{"compound": "Pt8Sc15Zn4Zr", "space_group": "R3m, rhombohedral", "method": "HISS", "density of states within about 0.4 eV of the Fermi energy [states/eV per atom]": 0.492}
{"compound": "Ag5BrF4(100) surface", "space_group": "I4/m, tetragonal", "system": "t_film = 11.7 Å", "method": "DFT-HSE06", "computed energy gap [eV]": 1.85}